Formula & Symmetry & System & Method & Result & observed \\
\hline
MgO$_{2}$ & Pa$\bar{3}$, cubic & under biaxial strain of -0.5% in the (110) plane & LDA & E$_{strain}$ 0.563 meV per atom; average in-plane stress (tensile positive) -1.539 GPa & - \\
tetrataenite (NiFe) & - & - & LDA & lowest zone-centre optic mode frequency (negative when imaginary) 215.6 cm-1 & - \\
cubic SrTiO$_{3}$ & Pm$\bar{3}$m, cubic & external pressure of 20 GPa & HSE & calculated minimum direct band gap 3.888 eV & SrTiO3 (cubic perovskite, Pm-3m) at ambient pressure: smallest direct gap = 3.75 eV (Γ-Γ) \\
orthorhombic TiNiSi & Pnma & +3% biaxial strain in the (001) plane, other dimensions held & CHGNet 0.3.0 (machine-learned potential) & E$_{strain}$ 20.70 meV per atom; average in-plane stress (tensile positive) 8.293 GPa & - \\